According to DFT-r2SCAN, MgYRh2Si2 (C2/m) has a lattice parameter a of 7.232 Å, a unit-cell edge length b of 4.179 Å, a unit cell dimension c of 6.666 Å, a volumetric mass density of 6.185 g/cm3, a mean nearest-neighbour (NN) spacing of 2.577 Å and a mean nearest-neighbour (NN) distance of silicon for a coordination number of 4 of 2.468 Å. At the DFT-r2SCAN level, Ba3ZrTi2O9 (Amm2) shows a lattice parameter a of 12.04 Å, a unit-cell edge length b of 5.839 Å and a unit cell dimension c of 5.882 Å. At the DFT-r2SCAN level, Al substituting for Ge (site 4 of 5) in SnGe5Te6 (Cm) (1 in 15) shows a lattice parameter a of 7.817 Å, a unit-cell edge length b of 4.229 Å, a unit cell dimension c of 20.86 Å, a doped-site bond distance d_avg, averaged over the 6 nearest neighbours of 2.955 Å and a ΔV/V (per-atom volumes) of -0.764 %. According to DFT-PBEsol, K2MnGeF6 (R-3) has a lattice parameter a of 6.052 Å, a unit cell dimension c of 14.56 Å, a volumetric mass density of 3.450 g/cm3, a mean nearest-neighbour (NN) spacing of 2.224 Å and a closest atom–atom distance of 2.093 Å. At the DFT-PBEsol level, Pd substituting for Cu (next to 6 Co and 6 Cu) in Co3Cu5 (R-3m) (20% Pd) shows a lattice parameter a of 2.536 Å, a unit cell dimension c of 49.68 Å, a doped-site bond distance d_avg, averaged over the 12 nearest neighbours of 2.575 Å and a ΔV/V (per-atom volumes) of 5.034 %. According to DFT-HSE06, Au_Ag in Ag3TaSSe3 (R3m) (1 in 12) has a lattice parameter a of 8.709 Å, a unit cell dimension c of 11.06 Å, a doped-site bond distance d_avg, averaged over the 4 nearest neighbours of 2.587 Å and a ΔV/V (per-atom volumes) of -0.811 %. At the DFT-r2SCAN level, Zr5NbCN5 (P4/mmm) shows a lattice parameter a of 3.234 Å and a unit cell dimension c of 13.78 Å. At the DFT-HSE06 level, Cd substituting for Ge (5-fold site) in CaGe2O5 (Pbam) (1 in 8) shows a lattice parameter a of 7.450 Å, a unit-cell edge length b of 8.406 Å, a unit cell dimension c of 5.722 Å, a doped-site bond distance d_avg, averaged over the 5 nearest neighbours of 2.046 Å and a ΔV/V (per-atom volumes) of 3.154 %. According to DFT-r2SCAN, Au_Mn in L12 MnNi3 (Pm-3m) (1 in 8) has a lattice parameter a of 3.565 Å, a doped-site bond distance d_avg, averaged over the 12 nearest neighbours of 2.560 Å and a ΔV/V (per-atom volumes) of 1.444 %. At the DFT-r2SCAN level, TaNbAs4 (P1) shows a lattice parameter a of 3.419 Å, a unit-cell edge length b of 4.986 Å, a unit cell dimension c of 7.053 Å, a volumetric mass density of 8.752 g/cm3, a mean nearest-neighbour (NN) spacing of 2.605 Å and a mean nearest-neighbour (NN) distance of arsenic for a coordination number of 6 of 2.732 Å. According to DFT-r2SCAN, Pt3Bi4Te2 (P31m) has a lattice parameter a of 7.124 Å and a unit cell dimension c of 5.539 Å. According to DFT-r2SCAN, Co substituting for Mg in antifluorite Mg2Ge (Fm-3m) (1 in 32) has a lattice parameter a of 6.346 Å, a doped-site bond distance d_avg, averaged over the 4 nearest neighbours of 2.665 Å and a ΔV/V (per-atom volumes) of -0.977 %. At the DFT-r2SCAN level, Mo_V in nickel orthovanadate (Cmce) (1 in 4) shows a lattice parameter a of 5.897 Å, a unit-cell edge length b of 11.46 Å, a unit cell dimension c of 8.256 Å, a doped-site bond distance d_avg, averaged over the 4 nearest neighbours of 1.816 Å and a ΔV/V (per-atom volumes) of 1.837 %. At the DFT-r2SCAN level, V3Ir (Fm-3m) shows a lattice parameter a of 5.967 Å, a volumetric mass density of 10.79 g/cm3, a mean nearest-neighbour (NN) spacing of 2.584 Å and a closest atom–atom distance of 2.584 Å. At the DFT-PBEsol level, Zn substituting for Cu in GdCuO3 (R-3c) (1 in 8) shows a lattice parameter a of 5.450 Å, a unit cell dimension c of 12.57 Å, a doped-site bond distance d_avg, averaged over the 6 nearest neighbours of 2.007 Å and a ΔV/V (per-atom volumes) of 0.910 %. At the DFT-r2SCAN level, Au substituting for Nb in Nb3Ir (Pm-3n) (1 in 24) shows a lattice parameter a of 5.144 Å, a doped-site bond distance d_avg, averaged over the 14 nearest neighbours of 2.999 Å and a ΔV/V (per-atom volumes) of -0.351 %.